First-principles data

Ca6PbO8 (Fm-3m); r²SCAN; nearest neighbours (Pb–O) 2.20 Å; nearest neighbours (Ca–O) 2.40 Å
La2RhZn (P21/m); r²SCAN; nearest neighbours (Rh–Zn) 2.78 Å; nearest neighbours (La–Rh) 2.86 Å
C9H18Cu2N7 (P-1); r2SCAN+rVV10; nearest neighbours (N–H) 1.02 Å; nearest neighbours (C–H) 1.09 Å; nearest neighbours (C–N) 1.17 Å; nearest neighbours (Cu–C) 1.89 Å; nearest neighbours (Cu–N) 2.03 Å
CsKRuF6 (Cm); r²SCAN; nearest neighbours (Ru–F) 1.89 Å; nearest neighbours (K–F) 2.87 Å; nearest neighbours (Cs–F) 3.01 Å
cubic perovskite CsEuF3; r²SCAN; nearest neighbours (Eu–F) 2.39 Å; nearest neighbours (Cs–F) 3.38 Å
La4Sn2O (P21/m); r²SCAN; nearest neighbours (La–O) 2.33 Å; nearest neighbours (La–Sn) 3.21 Å
YIr3Cu2 (P6/mmm); r²SCAN; nearest neighbours (Ir–Cu) 2.53 Å; nearest neighbours (Y–Cu) 3.03 Å
TiNbInC (P-6m2); r²SCAN; nearest neighbours (Ti–C) 2.11 Å; nearest neighbours (Nb–C) 2.21 Å; nearest neighbours (Ti–In) 3.01 Å; nearest neighbours (Nb–In) 3.04 Å
K2Li2HfS4 (C2/m); r²SCAN; nearest neighbours (Li–S) 2.34 Å; nearest neighbours (Hf–S) 2.56 Å; nearest neighbours (K–S) 3.23 Å
Sr4SnBi (P4/mmm); r²SCAN; nearest neighbours (Sr–Sn) 3.42 Å; nearest neighbours (Sr–Bi) 3.49 Å
BaSr7Mn2Ti6O24 (Amm2); r2SCAN+U; nearest neighbours (Mn–O) 1.91 Å; nearest neighbours (Ti–O) 1.93 Å; nearest neighbours (Sr–O) 2.66 Å; nearest neighbours (Ba–O) 2.78 Å
Cs4CuP2Cl12 (C2/m); r2SCAN+rVV10; nearest neighbours (P–Cl) 2.14 Å; nearest neighbours (Cu–Cl) 2.29 Å; nearest neighbours (Cs–Cl) 3.46 Å